DFT results

| crystal | system | method | remark | result |
|---|---|---|---|---|
| Si(100)-(2×1), with one F on each dimer atom | etch step F2(g) → F (on a further Si) + F (on its neighbour Ge and a further Si), with the surface's Ge-Si parted (the first reaction of F2 near the Si-Ge dimer bond of (*Ge)2(*GeF)SiF; Ge in place of three of the site's Si neighbours), 1.18 nm² cell | r2SCAN+rVV10 | - | r‡(F-F), bond cleaved in the reaction 1.43 angstrom; lower limit of the imaginary vibrational frequency at the transition state 133 cm-1 |
| Si0.5Ge0.5(100)-(2×1), with one F on each dimer atom | etch step F2(g) → F (on a further Ge and a further Si) + F (on the site's own Si), with the surface's Ge-Si parted (the first reaction of F2 near the Si-Ge dimer bond of (*Ge)2(*GeF)SiF), at a site where one Ge atom starts bonded to F at 1.74, Si at 2.40, Si at 2.41, Si at 2.46 Å, 1.22 nm² cell | r2SCAN+rVV10 | one random arrangement of the alloy; the saddle may be that of another motion | r‡(F-F), bond cleaved in the reaction 1.40 angstrom; lower limit of the imaginary vibrational frequency at the transition state 67 cm-1 |
| monolayer h-BN | etch step F2(g) → F (near the surface, with no covalent bond to it) + F (on 1 B) (F2 breaking its F-F bond), 1.35 nm² cell | r2SCAN+rVV10 | - | scissile F–F bond length in the transition-state geometry 1.76 angstrom |